[detailed balance with unit sticking on optB88-vdW//rev-vdW-DF2] adsorbed CH2CHNH2 on Al/Ni-terminated NiAl(110) (remark: the same calculation in rev-vdW-DF2 missed its lab check on binding energies): log10 k_des(200 °C) in s⁻¹ = 10.0, log10 k_des(300 °C) in s⁻¹ = 11.3, log10 k_des(400 °C) in s⁻¹ = 12.3
[detailed balance with unit sticking on optB88-vdW//rev-vdW-DF2] CF2CCHCCF adsorbed on Al-terminated θ-CuAl2(001) (remark: the same calculation in rev-vdW-DF2 missed its lab check on binding energies): log10 k_des(200 °C) in s⁻¹ = -29.6, log10 k_des(300 °C) in s⁻¹ = -20.9, log10 k_des(400 °C) in s⁻¹ = -14.9
[detailed balance with unit sticking on r²SCAN+rVV10//rev-vdW-DF2] HMe-amd adsorbed on Ni/Si-terminated NiSi(111), HMe-amd: N,N'-dimethylacetamidine (remark: the same calculation in rev-vdW-DF2 missed its lab check on binding energies): log10 k_des(200 °C) in s⁻¹ = -9.4, log10 k_des(300 °C) in s⁻¹ = -4.3, log10 k_des(400 °C) in s⁻¹ = -0.7
[detailed balance with unit sticking on rev-vdW-DF2] NH3/Ru(10-11) (remark: this method missed its lab check on binding energies): log10 k_des(200 °C) in s⁻¹ = 3.1, log10 k_des(300 °C) in s⁻¹ = 5.1, log10 k_des(400 °C) in s⁻¹ = 6.5
[detailed balance with unit sticking on rev-vdW-DF2] CpH adsorbed on N-terminated ε-TaN(10-11) (remark: this method missed its lab check on binding energies): log10 k_des(200 °C) in s⁻¹ = -9.7, log10 k_des(300 °C) in s⁻¹ = -4.8, log10 k_des(400 °C) in s⁻¹ = -1.3
[detailed balance with unit sticking on r²SCAN+rVV10//rev-vdW-DF2] AlHCl2/Cu(111) (remark: the same calculation in rev-vdW-DF2 missed its lab check on binding energies): log10 k_des(200 °C) in s⁻¹ = -2.9, log10 k_des(300 °C) in s⁻¹ = 0.4, log10 k_des(400 °C) in s⁻¹ = 2.7
[detailed balance with unit sticking on RPBE//rev-vdW-DF2] AlHF2/W(110) (remark: the same calculation in rev-vdW-DF2 missed its lab check on binding energies): log10 k_des(200 °C) in s⁻¹ = -3.2, log10 k_des(300 °C) in s⁻¹ = 0.2, log10 k_des(400 °C) in s⁻¹ = 2.6
[detailed balance with unit sticking on rev-vdW-DF2] surface-bound WOF3 on silicon-terminated tetragonal WSi2(112) (remark: this method missed its lab check on binding energies; some starts fell apart, so it may be short-lived): log10 k_des(200 °C) in s⁻¹ = -15.9, log10 k_des(300 °C) in s⁻¹ = -9.8, log10 k_des(400 °C) in s⁻¹ = -5.6
[detailed balance with unit sticking on RPBE//rev-vdW-DF2] MoOI4 adsorbed on the (110) facet of tetragonal-phase MoSi2 terminated by molybdenum and silicon (remark: the same calculation in rev-vdW-DF2 missed its lab check on binding energies): log10 k_des(200 °C) in s⁻¹ = -23.5, log10 k_des(300 °C) in s⁻¹ = -16.1, log10 k_des(400 °C) in s⁻¹ = -10.9
[detailed balance with unit sticking on optB88-vdW//rev-vdW-DF2] adsorbed H2 on Co/Si-terminated CoSi(100) (remark: the same calculation in rev-vdW-DF2 missed its lab check on binding energies): log10 k_des(200 °C) in s⁻¹ = 9.2, log10 k_des(300 °C) in s⁻¹ = 10.2, log10 k_des(400 °C) in s⁻¹ = 10.8
[detailed balance with unit sticking on optB88-vdW//rev-vdW-DF2] SiClF3 adsorbed on Si-terminated ZrSi2(021) (axes c < a < b) (remark: the same calculation in rev-vdW-DF2 missed its lab check on binding energies): log10 k_des(200 °C) in s⁻¹ = 12.7, log10 k_des(300 °C) in s⁻¹ = 13.1, log10 k_des(400 °C) in s⁻¹ = 13.4
[detailed balance with unit sticking on optB88-vdW//rev-vdW-DF2] cyclo[CH2CH2CH2CHCH] adsorbed on Ni(111) (remark: the same calculation in rev-vdW-DF2 missed its lab check on binding energies): log10 k_des(200 °C) in s⁻¹ = 6.0, log10 k_des(300 °C) in s⁻¹ = 7.9, log10 k_des(400 °C) in s⁻¹ = 9.3